Simulation summary

elementary step SiH3SiH2* → SiH3* + SiH2* on NiSi(111) with mixed Ni/Si termination by r²SCAN+rVV10//rev-vdW-DF2 (remark: not checked against measurements) => reaction energy (each species adsorbed separately) -0.69 eV
charge-compensated Ga-doped tetragonal ZrO2 (P42/nmc) with Ga on 12.5% of cation sites and vacancies on 3.12% of O sites, fully relaxed, single Zr28Ga4O62 SQS by r²SCAN+rVV10 (remark: not checked against measurements; the tetragonal cell is distorted, and is tetragonal only on average) => shortest edge of the pseudocubic cell 5.061 Å, middle edge of the pseudocubic cell 5.105 Å, longest edge of the pseudocubic cell 5.149 Å
CsCl-type IrGa (Pm-3m), r2SCAN structure by DFT-r2SCAN => ballistic conductance per area (across the (001) plane) 0.423 ×10¹⁵ S/m², ballistic conductance per area (across the (110) plane) 0.398 ×10¹⁵ S/m², ballistic conductance per area (across the (111) plane) 0.399 ×10¹⁵ S/m²
HfN (Fm-3m), in shear on (001) along [110], other stresses relaxed by RPBE => true shear stress (at 21% shear strain) 24.3 GPa, true shear stress (at 24.5% shear strain) 26.3 GPa, true shear stress (at 28% shear strain) 26.7 GPa, true shear stress (at 29.8% shear strain) 26.2 GPa, true shear stress (at 31.5% shear strain) 24.4 GPa
electron-induced heterolytic cleavage HfCl3(NH3) → HfCl2(NH3)⁺ + Cl⁻ in the gas phase by PBE0-D3(BJ)//ωB97X-D3(BJ) (remark: not checked against measurements) => thermochemical threshold energy at 0 K 7.56 eV
Ga1 In1 O4 Zn1 (P2/m), O_i–Si_Ga complex, Ga and Zn ordered in rows, charge 0, spin 1/2, about C1 symmetry, nucleus: Si with 5 O at 1.70 to 1.74 Å, part of the defect, 1.7 Å from the atom with the most spin by DD-PBE0 on HSE06 geometries (remark: this charge is never the stable one) => net spin on the atom (in its Voronoi cell) -0.013 electrons
bare Mo(110), O atom (bonded to C and Si, and to Mo of the surface; one of 2 alike) of intact adsorbed Si(OEt)4, coverage 0.89 per nm² by r²SCAN ΔSCF on r²SCAN+rVV10 geometries (remark: not checked against measurements; partly dissociated, with a bond stretched by over 18%) => core-level O 1s binding-energy shift (relative to O bonded to C and Si in gaseous Si(OEt)4, after adding the adsorbate-free surface's work function) -0.94 eV, initial-state part of the O 1s shift (relative to O bonded to C and Si in gaseous Si(OEt)4, after adding the adsorbate-free surface's work function) 1.84 eV, final-state (screening) part of the O 1s shift (relative to O bonded to C and Si in gaseous Si(OEt)4, after adding the adsorbate-free surface's work function) -2.78 eV
the reaction CO2* → CO* + O* on Al/Rh-terminated RhAl(110) by harmonic transition-state theory on rev-vdW-DF2 (remark: this method missed its lab check on barriers) => log10 of the forward rate constant in s⁻¹ (200 °C) 9.4, log10 of the forward rate constant in s⁻¹ (300 °C) 10.1, log10 of the forward rate constant in s⁻¹ (400 °C) 10.6, log10 of the backward rate constant in s⁻¹ (300 °C, per site at unit coverages) -1.4, log10 of the reaction probability per collision from the gas (300 °C) -2.0
HfO2(-111) (monoclinic, hydroxylated, terminal OH 2.3/nm², bridging OH 2.3/nm²), band of the Hf-O stretch of OH bonded to Hf (mixed with the torsion of OH bonded to Hf; one mode per cell) at the reacting site after the step (O)2HfCl2* + H2O → (O)2HfCl(OH)* + HCl (earlier: HfCl4 binds at O-H and loses Cl as HCl, then the grafted group loses Cl as HCl to another O-H), supercell cross-section 1.3 nm² by r²SCAN+rVV10 (remark: such values missed their lab check in r2SCAN+rVV10; the product may have lower forms) => harmonic wavenumber 547 cm-1
gas-phase reaction Zr(nPr)(NMe2)3 → ZrH(NMe2)3 + propene by r²SCAN-D4//PBE0-D3(BJ) (remark: not checked against measurements) => reaction enthalpy at 298 K 108.7 kJ/mol
monoclinic ZrO2, point defect Fe_Zr, charge 0, spin 2, about C1 symmetry, nucleus: Zr with 7 O at 2.04 to 2.27 Å, 3.15 Å from the atom with the most spin by DFT-HSE06 (remark: the ground state is unsure) => net spin on the atom (in its Voronoi cell) 0.002 electrons, net s spin on the atom (in its PAW sphere) 0.002 electrons
Ne + Re system (two neutral atoms in free space), zero of energy at infinitely separated atoms, lowest electronic state obtained by scalar-relativistic r²SCAN (remark: not checked against measurements; lacks spin-orbit coupling, which matters here) => interaction energy (0.9 Å apart) 124.8 eV, interaction energy (1 Å apart) 80.15 eV, interaction energy (1.1 Å apart) 51.98 eV, interaction energy (1.2 Å apart) 33.91 eV, interaction energy (1.3 Å apart) 21.77 eV, interaction energy (1.4 Å apart) 14.19 eV
amorphous In-Ga-Zn oxide (In:Ga:Zn = 1:3:2), O atom (bonded to 3 Ga; 2.69 Å from the defect) at an O vacancy (charge 0; the missing O was bonded to 3 Ga; nearest metals Ga at 1.4 Å, Ga at 1.7 Å, Ga at 2.1 Å, Ga at 3.5 Å and Ga at 3.5 Å) by DFT-r2SCAN (remark: such values missed their lab check; a learned potential made the glass) => quadrupole coupling C_Q of ¹⁷O 4.76 MHz, field-gradient asymmetry η 0.40
dissociation step SiH3SiH2SiH2(a) → SiH3SiH2(a) + SiH2(a) on the Si-terminated C49-TiSi2(021) slab (bulk cell with a < c < b) by RPBE//rev-vdW-DF2 => activation barrier from the adsorbed reactant 0.55 eV
an isolated pair of neutral Co and Cu atoms, lowest electronic state found, classical scattering by the repulsive part of the potential, by centre-of-mass energy by scalar-relativistic CCSD(T) (remark: not checked against measurements; less sure, as one determinant describes the pair poorly) => momentum-transfer cross section (at 100 eV) 3.32 Å², momentum-transfer cross section (at 300 eV) 2.06 Å², momentum-transfer cross section (at 1000 eV) 1.08 Å², momentum-transfer cross section (at 3000 eV) 0.573 Å²
(101) surface of α-cristobalite SiO2 with a single-silanol density of 4.9 nm⁻², surface O atom (bonded to Si, and to Hf of the adsorbate; 0.3 Å below the adsorbate-free surface's top heavy atom) beside the adsorbed product of the step O-Hf(C5H5)(NMe2)2* + H → O-Hf(C5H5)(NMe2)* + HNMe2 (earlier: HfCp(NMe2)3 binds at O-H and loses NMe2 as HNMe2), adsorbed at a surface density of 0.61 × 10¹⁴ per cm² by r²SCAN+rVV10 (remark: the product may have lower forms) => bond length O-Si 1.60 Å, bond length O-Hf (to the adsorbate) 1.98 Å
1,5-cyclooctadiene (cod) adlayer on Rh(111), 1.01 nm² cell, cod: 1,5-cyclooctadiene by r²SCAN+rVV10//rev-vdW-DF2 (remark: not checked against measurements; the slab's lower magnetic state isn't used) => mean adsorption energy per adsorbate (negative if bound) (1.0 per nm²) -2.57 eV, mean adsorption energy per adsorbate (negative if bound) (2.0 per nm²) -2.13 eV, mean adsorption energy per adsorbate (negative if bound) (3.0 per nm²) -1.99 eV
adsorbed CHCCHCCHCHO on Ru(0001) by RPBE//rev-vdW-DF2 (remark: the same calculation in rev-vdW-DF2 missed its lab check) => adsorption energy (negative if bound) -4.21 eV, formation energy (against CH4(g), H2O(g) and H2(g)) 7.87 eV
amorphous Ta2O5 with 4.7×10¹⁴ OH/cm², reaction [C5H7O2]* + Hf(NMe2)4 → NMe2* + [C5H7O2]Hf(NMe2)3* (Hf(NMe2)4 = tetrakis(dimethylamido)hafnium) at a full inhibitor layer of acetylacetone (enol) (bound by Hacac + OH* → C5H7O2* + H2O; 3.1 per nm²), less one molecule per cell,, 1.27 nm² slab cell, gas phase at 10 Pa by transition-state theory on HSE06-D3(BJ)//r²SCAN+rVV10 (remark: not checked against measurements; from a constrained structure, not a true saddle; one patch of a glass that a learned potential made; other bonds change too; the product can fall back, so it assumes a further step that takes 1 s; the slab has a lower form; with estimated vibrations) => log10 of the net rate per site in s⁻¹, ignoring competing reactions (150 °C) 0.7, log10 of the net rate per site in s⁻¹, ignoring competing reactions (250 °C) -2.9, log10 of the net rate per site in s⁻¹, ignoring competing reactions (350 °C) -5.6
gas-phase dissociation BH2(NHMe) → BH2 + NHMe by ωB97M-V//ωB97X-D3(BJ) (remark: not checked against measurements) => bond dissociation energy at 0 K 5.91 eV
atomic nitrogen (one atom) on a pristine freestanding monolayer h-BN nanosheet by rev-vdW-DF2 on r²SCAN+rVV10 geometries (remark: r2SCAN+rVV10 missed the one such barrier measured; bonds of the sheet break open; the atom probably desorbs more easily than it passes; changing places with one of the sheet's atoms may be far easier; changing places with one of the sheet's atoms is probably far easier; partly strain, at r2SCAN+rVV10's lattice constant) => barrier to pass through the sheet from where it lands 2.28 eV
the coincidence interface of Pnma NiSi(010) with two sheets of graphene, matched at 4:21 surface cells, rotated by 12.6°, graphene strained by 2.4% and 1% by rev-vdW-DF2 (remark: not checked against measurements; an idealized interface; a lower structure may exist) => work of cleaving inside the NiSi, leaving its interfacial layer attached 2.94 J/m²
shorted PbTiO3-based FeCAP (P4mm phase, (001) orientation) with Cu(001) electrodes, 17 cation planes thick, ending in PbO, fcc Cu strained to fit the film, abrupt single-domain model, planes counted from the interface that the polarization points away from by r²SCAN+rVV10 (remark: not checked against measurements; the electrode is strained by up to 8.7%) => density of states at the Fermi level in cation plane 7 9.8e-07 per eV per cation, density of states at the Fermi level in cation plane 8 1.8e-06 per eV per cation, density of states at the Fermi level in cation plane 9 2e-07 per eV per cation, density of states at the Fermi level in cation plane 10 3.6e-06 per eV per cation, density of states at the Fermi level in cation plane 11 3.4e-06 per eV per cation, density of states at the Fermi level in cation plane 12 9.6e-05 per eV per cation
non-crystalline In–Ga–Zn oxide with [In]:[Ga]:[Zn] = 5:1:6, O atom (bonded to 1 In and 3 Zn at 1.99 to 2.25 Å), defect-free, melt-quenched sample 4 by DFT-r2SCAN (remark: such values missed their lab check; a learned potential made the glass) => quadrupole coupling C_Q of ¹⁷O -1.30 MHz, field-gradient asymmetry η 0.76
β-ZrF4(100), reaction Zr(OCH3)* + F* + CH3OH(g) → Zr(OCH3)2* + HF(g) at a top Zr atom (originally bonded to 6 F), 1.54 nm² cell by HSE06-D3(BJ)//r²SCAN+rVV10 (remark: not checked against measurements; a state may be metastable) => reaction energy of the ligand's uptake 0.27 eV
unimolecular decomposition of IrHCl3(g) to IrCl3(g) and H(g) by r²SCAN-D4//ωB97X-D3(BJ) (remark: not checked against measurements) => bond dissociation energy at 0 K 2.67 eV
the reaction HCN* → CH* + N* on Al-terminated θ-CuAl2(001) by optB88-vdW//rev-vdW-DF2 (remark: the same calculation in rev-vdW-DF2 missed its lab check; the surface itself rearranges) => activation barrier from the adsorbed reactant 0.95 eV
Cu native-oxide surrogate, Cu2O(100) with 5.6 bridging OH per square nanometer, reaction HfCp(OMe)3 → Hf(C5H5)(OMe)2* + OMe* (with one of the surface's OH pulled off it and onto the Hf, so that the unit has no bond to the surface; HfCp(OMe)3 = (cyclopentadienyl)trimethoxohafnium), simulation cell cross-section 1.43 nm² by r²SCAN+rVV10 (remark: this method missed its lab check on barriers) => activation barrier (from the adsorbed state) 0.58 eV, transition-state energy (relative to the separated reactants) -0.80 eV
the gas-phase dissociation ZnMe(NiPr2) → Zn(NiPr2) + CH3 by r²SCAN-D4//ωB97X-D3(BJ) (remark: not checked against measurements) => bond dissociation energy at 0 K 3.05 eV
formation of [CeF3(H2O)5]⁺ from [CeF2(H2O)6]²⁺ and F⁻ in water with loss of H2O by ωB97M-V/SMD//B3LYP-D4 with 12 explicit outer waters (remark: this method missed its lab check; the method's mean absolute error on like measurements is 1.8 log units) => log10 of the binding constant at 25 °C 8.1, standard Gibbs energy of reaction at 25 °C -46.4 kJ/mol
wurtzite-structure AlN with an overall cation-site La fraction of 16.7% and the dopants placed only in every other basal plane, Al40La8N48 periodic cell, no epitaxial constraint, relaxed lattice by r²SCAN+rVV10 (remark: this method missed its lab check) => electromechanical coupling kt² 3.6 %
aqueous [CrO4]²⁻, tetrahedral, singlet by B3LYP-D4/C-PCM with no outer waters => zero-point energy 31.8 kJ/mol, harmonic wavenumber of the symmetric stretch of the bonds to Cr 898 cm-1, coordination number of Cr 4